First-principles data

Within DFT-r2SCAN, Y2VRu3 in Cmmm is found to have a product of resistivity and electron mean free path along the least favourable axis of 20.3 ×10⁻¹⁶ Ω m².
monoclinic Y₃Zn₂Ge₄ in C2/m was studied in DFT-r2SCAN, where its product of resistivity and electron mean free path along the least favourable axis equals 44.2 ×10⁻¹⁶ Ω m².
Within DFT-r2SCAN, tetragonal La₂MgAu₃Zn₄ in P-4m2 is found to have a product of resistivity and electron mean free path along the least favourable axis of 18.4 ×10⁻¹⁶ Ω m².
orthorhombic CdFeSnO₄ in Imma was studied in r²SCAN+U, where its product of resistivity and electron mean free path along the least favourable axis equals 738 ×10⁻¹⁶ Ω m².
Within DFT-r2SCAN, La2Ir3Ge5 in Ibam is found to have a product of resistivity and electron mean free path along the least favourable axis of 36.3 ×10⁻¹⁶ Ω m².
Ba2Ru2P2N in C2/m was studied in DFT-r2SCAN, where its product of resistivity and electron mean free path along the least favourable axis equals 62.4 ×10⁻¹⁶ Ω m².
tetragonal Sc₂MgIn₉ in P4/mmm was studied in DFT-r2SCAN, where its product of resistivity and electron mean free path along the least favourable axis equals 12.5 ×10⁻¹⁶ Ω m².
Within DFT-r2SCAN, tetragonal Sr₂Pd₃CuZn₄ in P-4m2 is found to have a product of resistivity and electron mean free path along the least favourable axis of 27.7 ×10⁻¹⁶ Ω m².